Computed values

| Formula | Space group | Case | Method | Remark | Result |
|---|---|---|---|---|---|
| copper dialuminide | I4/mcm | freestanding 0.75-nm-thick (101)-oriented thin film, 12-atomic-layer slab, Al-terminated on both sides, unrelaxed spacing of 0.34 Å to the subsurface Cu layer, ordered N adlayer (4.3 atoms/nm²) on the top surface, T = 300 K, transport along [11̄1̄], projected onto atomic spheres | r²SCAN | partly reconstructed from the ideal cut | proportion of the total ballistic conductance G_bal in atomic plane 12 from the top (a plane of aluminum) 6.3 % |
| monoclinic zirconium oxide | - | gallium replacing zirconium, net spin moment: 1 μB for charge 0, 0 μB for charge -1 | DD-r2SCAN | the same atoms are lower as another defect; the host also self-traps holes; from an extrapolated curve; such barriers missed their lab check, and real ones can be far lower | classical barrier to hole trapping by the defect in charge state -1, from configuration-coordinate curves 0.00 eV; Marcus barrier for hole capture in charge state -1 0.00 eV |
| bare Ru(0001) | - | one impact of a neutral 50 eV Ar atom, incident along the normal, on a line that passes 1.49 Å from Ru at the top and 1.54 Å from Ru at the top, slab at 0 K, depths below the host's highest atom, negative above it | r2SCAN molecular dynamics | one trajectory, not a mean | potential energy gain after 29 fs 23.68 eV; potential energy gain after 86 fs 31.77 eV; potential energy gain after 155.6 fs 29.21 eV; potential energy gain after 220.6 fs 21.95 eV; potential energy gain after 261.3 fs 18.50 eV; potential energy gain after 303.7 fs 18.22 eV |
| β-Si₃N₄(0001) with 6.0 × 10¹⁴ NH₂/cm² and 6.0 × 10¹⁴ NH/cm² | - | etch step (*N)2(*NH)SiCl + HF(g) → (*N)2(*NH)SiF + HCl(g) (HF replacing Cl), cell area 1.50 nm² | RPBE//r2SCAN+rVV10 | not checked against measurements | adsorption energy E_ads before reaction (negative = exothermic) -0.47 eV |
| amorphous oxide of Ga and Zn in the atomic ratio 2:1 | - | Ga atom (bonded to 4 O; 3.73 Å from the defect) at an O vacancy (charge +2; the missing O was bonded to 2 Ga and 1 Zn; nearest metals Ga at 1.8 Å, Zn at 2.3 Å, Ga at 2.4 Å, Ga at 3.1 Å and Ga at 3.1 Å) | LAK on r2SCAN geometries | such values missed their lab check; a learned potential made the glass | C_Q (e²qQ/h) of ⁷¹Ga -16.2 MHz |
| Cu at the Σ5 (310)[001] symmetric tilt grain boundary in bcc W | - | most stable site, one solute atom per 0.79 nm² | r²SCAN | - | nearest W neighbor distance of the Cu solute 2.55 Å; net atomic charge of the Cu solute (Bader) -0.39 e; Voronoi cell volume of the Cu solute 16.2 Å3 |
| B1 magnesium monoxide | - | carbon replacing oxygen, μ_tot(q = +3) = 1 μB, μ_tot(q = +2) = 2 μB, q = +2 in a metastable atomic configuration | HISS | it has rearranged away from the named sites; one charge is never the lowest (negative U); such values missed their lab check | full width at half maximum of the emission band at 0 K for electron capture at charge +3 0.64 eV; emission bandwidth at 0 K for hole capture by a center of charge +2 0.66 eV |
| polar orthorhombic (Pca21) ZrO2 with Sc on 12.5% of the cation sites and Mo on 6.25% of the cation sites | - | stress-free, one quasi-random Zr26Sc4Mo2O64 cell | r2SCAN+rVV10 | - | ECN of O 3.2; average bond length of O 2.114 Å |